Ir(acac)(CO)₂* = Ir(acac)(CO)* + CO* on Al-covered Ir(111), 11.2 Al per nm², 1.61 nm² cell, acac: acetylacetonate; harmonic transition-state theory on RPBE//rev-vdW-DF2 (remark: the surface itself rearranges; the search may have missed a lower arrangement of the layer; a lower path, on which other bonds change too, may exist; DFT didn't follow the whole path; may be too fast, as any rise to the separated fragments isn't counted); log10 of the probability of reaction per surface impingement from the gas at 300 °C: 0.0
otherwise H-terminated Si(111), band of the Si-H stretch of SiH3 bonded to Si (one mode per cell) at the reacting site after the step Si2H6(g) → Si2H5* + H* (at two neighbouring top atoms (bare Si and bare Si)), supercell cross-section 1.2 nm²; rev-vdW-DF2 (remark: the product may have lower forms); harmonic wavenumber: 2148 cm⁻¹
reaction Al(C2H5)2(EtCp)* → Al(C2H5)(EtCp)* + C2H5* on Al/Co-terminated CoAl(110); harmonic transition-state theory on r²SCAN+rVV10//rev-vdW-DF2 (remark: the same calculation in rev-vdW-DF2 missed its lab check on barriers; an adsorbate's ring lies on the surface, and has nearly left its metal; the slab's lower magnetic state isn't used); log10 of the forward rate constant in s⁻¹ at 200 °C: 12.4; log10 of the forward rate constant in s⁻¹ at 300 °C: 12.4; log10 of the forward rate constant in s⁻¹ at 400 °C: 12.4
amorphous In-Ga-Zn oxide (In:Ga:Zn = 3:1:1), O atom (bonded to 2 In, 1 Ga and 1 Zn; 3.17 Å from the defect) at interstitial H (charge -1; as H on metal; nearest metals Zn at 1.6 Å, In at 2.0 Å, In at 2.7 Å, Ga at 3.1 Å and In at 3.4 Å); LAK on r²SCAN geometries (remark: such values missed their lab check; a learned potential made the glass; usually not the lowest form at this charge); oxygen-17 quadrupolar coupling C_Q: 3.21 MHz
otherwise adsorbate-free Ge(001)-(2×1), reaction PH* → P* + H* (decomposition of an adsorbed fragment; the group's H moves to a surface Ge atom that is two bonds from its site) bridging the two atoms of one dimer (Ge and Ge), periodic surface cell, 2.56 nm²; HSE06-D3(BJ)//r²SCAN+rVV10 (remark: r2SCAN+rVV10 missed its lab check on barriers; other bonds change too; the surface rearranged as it relaxed); activation energy: 1.32 eV; reverse activation energy: 0.60 eV
amorphous Ga-Zn oxide (Ga:Zn = 1:5), O atom (bonded to 2 Ga and 1 Zn; 3.00 Å from the defect) at an O vacancy with one H 2.3 Å away (charge -1; as H on metal; the missing O was bonded to 2 Ga and 1 Zn; the metals nearest to the vacant site are Ga at 1.6 Å, Ga at 1.8 Å, Zn at 2.5 Å, Zn at 2.9 Å and Zn at 3.3 Å); DFT-r2SCAN (remark: such values missed their lab check; a learned potential made the glass; metals trap two of the electrons, and in HSE06 such forms are almost never as stable as charge +1); oxygen-17 quadrupolar coupling C_Q: -3.56 MHz; electric field gradient asymmetry parameter: 0.48
substitutional Y on the Ti site in amorphous TiSi, arithmetic mean over sites; DFT-r2SCAN (remark: not checked against measurements; a learned potential made the glass); substitution energy relative to bulk Y and bulk Ti: 0.64 eV
a-Ga-Zn-O (cation ratio Ga:Zn = 1:2), O atom (of those within 4 Å) whose 1s level changes most at an O vacancy (charge 0); DFT-r2SCAN (remark: such values missed their lab check; a learned potential made the glass; some sites include a lasting rearrangement of the glass); mean absolute ¹⁷O NQCC (C_Q) for the 5 sites with a first coordination shell of 1 Ga and 3 Zn: 3.37 MHz; average absolute quadrupolar coupling constant C_Q of O-17, 8 sites bonded to 4 Zn: 2.43 MHz
ZnTe (F-43m), N on Te's site, charge -1, Td symmetry, local vibrational mode: the 2nd highest of 2, mostly of atoms other than the defect's N; DFT-r2SCAN; harmonic wavenumber: 231 cm⁻¹; harmonic frequency calculated in the 64-atom host supercell with one k-point: 231 cm⁻¹
amorphous In-Ga-Zn-O (In:Ga:Zn = 5:1:3), In atom (with a share of the trapped electrons; neighbours O at 2.15, 2.26, 2.27, 2.31 and 2.49 Å; nearest metal Zn at 2.87 Å; 2.91 Å from the defect) at interstitial H (charge -1; as a hydroxyl; nearest metals Zn at 2.3 Å, Zn at 2.4 Å, In at 2.5 Å, Zn at 2.7 Å and Ga at 2.8 Å); DFT-r2SCAN (remark: not checked against measurements; a learned potential made the glass; the structure isn't a minimum in HSE06; it may ionize in a larger cell; metals trap two of the electrons, and in HSE06 such forms are almost never as stable as charge +1; includes a lasting rearrangement of the glass; without the cell's charged background, about 0.2 eV higher per unit of positive charge; with the core hole its sign may differ); initial-state indium 1s core-electron binding energy minus its mean value in the film without defects: 0.24 eV; initial-state chemical shift of the In 1s XPS binding energy from the same atom's defect-free value: 0.16 eV
OH-terminated m-HfO₂(-111) (terminal OH: 2.3 nm⁻², bridging OH: 2.3 nm⁻²), surface O atom (bonded to H and Hf, and to Hf of the adsorbate; accepting an H bond from O; 0.1 Å above the adsorbate-free surface's top heavy atom) beside intact adsorbed Hf(OiPr)4, areal coverage of 0.57 per square nanometer; HSE06 ΔSCF on r²SCAN+rVV10 geometries (remark: its lab check passed, but had no case like this); O 1s binding energy (referenced to the vacuum level of the adsorbate-free surface, calibrated to one measured line): 536.75 eV; EB(O 1s) − EB(substrate O 1s): 1.55 eV
vitreous Nb₂O₅, reaction Nb-O + CH3OH → Nb-OCH3 + H-O of one molecule with one Nb-O bond, attack on Nb bonded to 7 O, cleaving one typical 2.05 Å bond to O that bridges 2 Nb at 110°; r²SCAN on r²SCAN+rVV10 geometries (remark: not checked against measurements; a learned potential made the glass; other bonds change too; the search is unsure in glasses with a metal); initial-state energy (molecule next to the bond) referenced to the free gas and the bare glass: -0.07 eV